DFT-r2SCAN predicts that Nb₈V in #139 (uniaxial ε_[001] = -2.4%, ε_⊥ = 0) has an electronic DOS in a window of about ±0.2 eV centered on the Fermi energy of 1.383 states/eV per atom, an energy difference ΔE with respect to the unstrained lattice of 8.280 meV per atom and a longitudinal stress in uniaxial tension (+) or compression (−) of -6.301 GPa.

TM gives CuInGe2O6 in R3 an electronic DOS in a window of about ±0.2 eV centered on the Fermi energy of 0.453 states/eV per atom.

DFT-PBEsol gives NiAu2 in C2/m a magnetic moment per atom of 0.09 μB per atom.

DFT (LDA) predicts that UHg₂ in #191 (+3.6% (0001) biaxial strain, out-of-plane dimension fixed) has a magnetic moment per atom of 1.05 μB per atom.

DFT-r2SCAN gives ordered Hf₀.₈Zr₀.₂Ag in #123 (remark: doubtful) a nearest-neighbor distance averaged over all atoms of 2.993 Å.

MACE-MPA-0 (machine-learned potential) gives ordered Cd₀.₂₅Hg₀.₇₅S₀.₂₅Te₀.₇₅ in #38 a compression modulus of 36 GPa.

DFT-r2SCAN gives Ba₂Cu₂BiAs in #51 a ρ_calc of 6.761 g/cc and a nearest-neighbor distance averaged over all atoms of 2.836 Å.

DFT-PBEsol predicts that Fe₃Pb₂ in #166 has a formation energy per atom of 0.28 eV/atom.

DFT-r2SCAN gives Mo₂WAl in #123 a Debye temperature from elastic constants of 378.2 K.

EAM (force field) predicts that W₄Pd in #69 has an average volume per atom of 16.1 Å³ per atom.

DFT-r2SCAN predicts that Mg₄Au₃Pb in #166 has an elastic stiffness constant C33 of 77.26 GPa, an elastic stiffness constant C44 of 19.99 GPa, a Poisson's ratio from the Hill-averaged bulk and shear moduli of 0.361, a polycrystalline longitudinal sound velocity of 3.183 km s⁻¹, a polycrystalline transverse sound velocity of 1.482 km s⁻¹ and a Debye temperature from elastic constants of 185.7 K.

r2SCAN+SOC predicts that Na₃VTe₄ in #215 has an average electron effective mass of 2.72 mₑ.